crystal  symmetry  method  result
La  Im-3m  r²SCAN  L* (CIELAB colour) 86; CIELAB red-green coordinate a* 3; yellowness (b*) -5; C* (CIELAB color) 5
In8MgLa2  P4/mmm  r²SCAN  ΔHf -0.44 eV atom⁻¹
PdBa8O2  C2/m  r2SCAN+rVV10  elastic constant C44 7.5 GPa; elastic constant C55 5.7 GPa; elastic constant C66 8.4 GPa; elastic constant C15 -0.6 GPa; elastic constant C25 -0.4 GPa; elastic constant C35 2.0 GPa
Zn3Mg2Ba  Cmcm  r²SCAN  ωp 3.53 eV; r.m.s. Fermi speed 4.72 ×10⁵ m/s; ρ·λ 20.0 ×10⁻¹⁶ Ω m²; ωp,min 3.40 eV; ωp,max 3.71 eV; ρλ product along the best axis 18.1 ×10⁻¹⁶ Ω m²